DFT results

Sr5Ca [P-62m] by HISS → second-order elastic constant C33 30.98 GPa, second-order elastic constant C44 5.11 GPa, Poisson's ratio (Hill) 0.277, polycrystalline longitudinal sound velocity 2.973 km s⁻¹, transverse wave speed cT in a polycrystalline solid 1.651 km s⁻¹, θD^el 143.0 K
Ta2Nb2CN3 [P-3m1] by PBEsol → second-order elastic constant C33 491.8 GPa, second-order elastic constant C44 171.4 GPa, Poisson's ratio (Hill) 0.302